Simulation summary

LDA gives Ag2CuNTe4 (P-42c, #112) (remark: doubtful: it includes the strain energy of another functional's geometry) an E − E(I-4 ordering) of 4.613 meV atom⁻¹. PBEsol gives ordered HgSn0.5Si0.5As2 (Ama2, #40) an E − E(I-4 ordering) of 81.56 meV atom⁻¹. revM06 predicts that Cu2ZnGeS4 (Ama2) (remark: doubtful: it includes the strain energy of another functional's geometry) has an E − E(I-4 ordering) of 10.51 meV atom⁻¹. LDA gives AgCuHgGeTe4 (C2, #5) (C2 ordered phase) (remark: doubtful: it includes the strain energy of another functional's geometry) an E − E(I-4 ordering) of 57.92 meV atom⁻¹.